{"formula": "C2H6Cu", "sg": "P2_1/c", "xc": "r2SCAN", "electronic density of states near the Fermi level (within about 0.4 eV) [states/eV per atom]": 0.086}
{"formula": "V6Cr2Mo3In", "sg": "Immm", "xc": "r2SCAN", "electronic density of states near the Fermi level (within about 0.4 eV) [states/eV per atom]": 0.777}
{"formula": "HfPd6Ag", "sg": "Cmmm", "case": "P4/mmm order", "xc": "PBEsol", "remark": "doubtful: it relaxed to a cell whose proportions differ from the given one's by over 8%", "electronic density of states near the Fermi level (within about 0.4 eV) [states/eV per atom]": 0.818}
{"formula": "Bi2Sn3Sb6", "sg": "R3m", "case": "at 0.5 GPa", "xc": "vdW-DF3-opt1", "electronic density of states near the Fermi level (within about 0.4 eV) [states/eV per atom]": 0.397}
{"formula": "Hf2ZrGeS8", "sg": "Cmmm", "xc": "PBEsol", "electronic density of states near the Fermi level (within about 0.4 eV) [states/eV per atom]": 0.266}
{"formula": "Ta2Re2STe7", "sg": "P3m1", "xc": "r2SCAN", "electronic density of states near the Fermi level (within about 0.4 eV) [states/eV per atom]": 0.485, "spin polarisation near the Fermi level [%]": 13.69, "highest spin magnetic moment among all atomic sites [μ_B]": 0.806}
{"formula": "Co5Ni2Si2Ge2", "sg": "P3m1", "case": "+2% uniaxial strain along [11-20], other dimensions held", "xc": "PBEsol", "electronic density of states near the Fermi level (within about 0.4 eV) [states/eV per atom]": 0.938, "spin polarisation near the Fermi level [%]": -9.17, "highest spin magnetic moment among all atomic sites [μ_B]": 0.328, "uniaxial stress (+ tensile, − compressive) [GPa]": 6.098}
{"formula": "Ge10SiC", "sg": "Cm", "case": "at 2 GPa", "xc": "r2SCAN", "electronic density of states near the Fermi level (within about 0.4 eV) [states/eV per atom]": 0.078}
{"formula": "VPt2S2Se4", "sg": "P3m1", "case": "no spin", "xc": "r2SCAN+D3(BJ)", "electronic density of states near the Fermi level (within about 0.4 eV) [states/eV per atom]": 0.385, "total energy referenced to the ferromagnetically initialised calculation [meV per V atom]": 329.7}
{"formula": "CuAuLi8", "sg": "I4_1/a", "case": "+1% biaxial strain in the (001) plane", "xc": "HSE06", "electronic density of states near the Fermi level (within about 0.4 eV) [states/eV per atom]": 0.325}
{"formula": "Ti2V4MoWGe4", "sg": "Cm", "xc": "HISS+SOC", "electronic density of states near the Fermi level (within about 0.4 eV) [states/eV per atom]": 0.339}
{"formula": "LuPt2Ge2", "sg": "I4/mmm", "xc": "PBEsol", "electronic density of states near the Fermi level (within about 0.4 eV) [states/eV per atom]": 0.514, "highest zone-center phonon frequency of the computed cell [cm-1]": 294.8}